Simulation summary

According to DD-PBE0 on HSE06 geometries, a Sb_Sn-N_O pair in cassiterite (tin dioxide) (charge +1, spin 1/2, about Cs symmetry, nucleus: Sb with 5 O at 1.98 to 2.01 Å and 1 N at 2.07 Å, part of the defect, 2.07 Å from the atom with the most spin) (remark: the isotropic part lacks core polarization) has an isotropic ¹²¹Sb hyperfine coupling constant of -242 MHz and an anisotropic ¹²¹Sb hyperfine constant b (A∥ = a + 2b) of -9.36 MHz.